Simulation summary

An O atom (neighbours In at 2.09 Å (which has 5 O), In at 2.14 Å (5 O), In at 2.22 Å (5 O), In at 2.32 Å (5 O); 2.66 Å from the defect) at an O vacancy (charge +2; the missing O was bonded to 3 In; nearest metals In at 2.3 Å, In at 2.5 Å, In at 2.7 Å, Ga at 3.2 Å and Ga at 3.6 Å) in amorphous InGaZnO4 with a low mass density of 4.75 g cm⁻³ (broadened by 1 eV, energy scale aligned to the experimental peak of ZnO) was studied in r2SCAN with half a core hole (remark: such values missed their lab check; a learned potential made the glass), where its oxygen K-edge XAS onset (0.25 Mb cross-section threshold) equals 531.30 eV, its O K-edge absorption centroid position in the 528–548 eV window equals 538.31 eV, its X-ray absorption peak energy E_p (O K edge, 1st of 2 peaks) equals 532.8 eV and its position of the 2nd of 2 oxygen K-edge absorption peaks equals 538.5 eV.